Crystal; Space group; Functional; Remark; Result
Ca3MgTe4; P-43m; r2SCAN meta-GGA; -; "highest zone-center phonon frequency of the computed cell 230.4 cm^-1; enthalpy of mixing ΔH_mix from the F-43m end members MgTe and CaTe 19.79 meV atom⁻¹"
Rb2NaInICl3; Pm; HSE06 hybrid DFT; -; highest zone-center phonon frequency of the computed cell 158.4 cm^-1
SbPTeSe2; Cm; r²SCAN+D3(BJ); -; highest zone-center phonon frequency of the computed cell 349.2 cm^-1
Ca6Sn2NF; Fm-3m; HSE06 hybrid DFT; -; highest zone-center phonon frequency of the computed cell 429.8 cm^-1
MgPtCu2; P4/mmm; PET-OMat-S (machine-learned potential); -; highest zone-center phonon frequency of the computed cell 310.1 cm^-1
Mg4NiRh; P2/m; SevenNet-l3i5 (machine-learned potential); doubtful: it relaxed to a cell whose proportions differ from the given one's by over 8%; "highest zone-center phonon frequency of the computed cell 294.1 cm^-1; enthalpy of mixing ΔH_mix from the I4/mmm end members Mg2Rh and Mg2Ni -1.564 meV atom⁻¹"
AgInBr2I2; P1; DFT (PBEsol); -; highest zone-center phonon frequency of the computed cell 215.0 cm^-1
Cs2ThPbS4; P2/m; r2SCAN meta-GGA; -; highest zone-center phonon frequency of the computed cell 284.0 cm^-1